| crystal | symmetry | system | functional | remark | result |
|---|---|---|---|---|---|
| CaScAu4 | - | slab model of the (110) surface, thickness: approx. 10 Å | vdW-DF | - | E_vac − E_F 3.40 eV |
| Ru5Ni3(11-20) surface | P-6m2, hexagonal | 5.3 Å thick | HSE06 hybrid DFT | - | computed energy gap 0.00 eV |
| Co5Ni | P-62m | (10-10) surface, 7.4 Å film | r2SCAN meta-GGA | - | net magnetization 1.70 μB per atom |
| La3Pd4Ge4 | C2/m | Si substituting for Ge (5-fold site), 1 in 12 | HSE06 hybrid DFT | - | D(E) averaged from about 0.4 eV below to about 0.4 eV above E_F 0.495 states/eV per atom |
| Y5Sc3As2P6 | R-3m, rhombohedral | - | r2SCAN meta-GGA | - | C44 73.69 GPa; ΔH_mix relative to Y5Sc3As8 (R-3m) and Y5Sc3P8 (R-3m) 2.536 meV/atom; polycrystalline Poisson's ratio ν (Hill average) 0.219; isotropic aggregate V_P 6.334 km s⁻¹; transverse acoustic velocity v_T in polycrystalline form 3.801 km s⁻¹; θ_D^el 447.8 K |
| Hf2SnS5Se | - | sheet | r2SCAN meta-GGA | - | electron affinity χ 5.46 eV |
| Sr2FeNbO6 | Fm-3m, cubic | Cd_{Fe} center, 1/4 substitution | r2SCAN meta-GGA | doubtful | energy of substitution 3.59 eV |
| ordered W0.5Mo0.5O3 | Pm, monoclinic | freestanding sheet, 1-layer slab | rev-vdW-DF2 | - | cleaving energy 0.30 J/m^2 |
| HfW3N2 | P4mm | - | DFT (PBEsol) | - | D(E) averaged from about 0.4 eV below to about 0.4 eV above E_F 0.319 states/eV per atom; polycrystalline shear modulus in the Voigt-Reuss-Hill approximation 161.8 GPa; VRH-averaged elastic modulus E 416.1 GPa; C11 512.0 GPa; C12 268.0 GPa; C13 198.2 GPa |
| HgTe | P3_221, trigonal | Mn_{Hg} center, 1/12 substitution | r²SCAN+rVV10 | - | total magnetic moment per cell 5 μB; maximum local spin moment 4.498 μB |
| LaCrAs2(11-20) surface | R-3m, rhombohedral | 4.0 Å thick | r²SCAN+rVV10 | - | D(E) averaged from about 0.2 eV below to about 0.2 eV above E_F 0.383 states/eV per atom; electron spin polarization in an energy window around E_F 99.75 %; maximum local spin moment 3.205 μB |
| Ru3RhPt2 | P3m1 | (11-20) surface, 6.8 Å film | HSE06 hybrid DFT | - | D(E) averaged from about 0.2 eV below to about 0.2 eV above E_F 0.812 states/eV per atom |